{"compound": "ε-InSe", "system": "uniaxial [11-20] strain of +1.2%", "method": "HSE06+D3", "volume [Å3/atom]": 30.2}
{"compound": "C10H8N2", "space_group": "P21/c", "system": "uniaxial [001] strain of +3%", "method": "rSCAN", "remark": "doubtful", "hole effective mass (harmonic mean over directions) [m0]": 3.983}
{"compound": "NaIn3As2Se2", "space_group": "P-4m2", "method": "LDA", "remark": "doubtful: the gap is so narrow that the bands may be inverted", "hole effective mass (harmonic mean over directions) [m0]": 0.109}
{"compound": "CdSiP2", "space_group": "I-42d", "method": "MACE-MPA-0 (machine-learned potential)", "volume [Å3/atom]": 22.0}
{"compound": "Na2GeI4", "space_group": "I4/mmm", "method": "PET-OMAD-S (machine-learned potential)", "remark": "without LO-TO splitting", "highest Γ-point phonon frequency [1/cm]": 148}
{"compound": "monoclinic AlNbO4", "space_group": "C2/m", "system": "uniaxial [010] strain of +0.8%", "method": "PET-OMat-S (machine-learned potential)", "energy relative to the unstrained structure [meV/atom]": 0.562, "uniaxial tensile stress (negative in compression) [GPa]": 1.752}
{"compound": "Kr", "space_group": "Fm-3m", "system": "at 6 GPa", "expt.": "Kr (solid, Fm-3m) at ambient pressure: band gap = 11.7 eV", "method": "BEEF-vdW", "theoretical band-gap energy [eV]": 8.01}
{"compound": "Rh2Ni", "space_group": "C2/m", "method": "SevenNet-0 (machine-learned potential)", "volume [Å3/atom]": 13.3}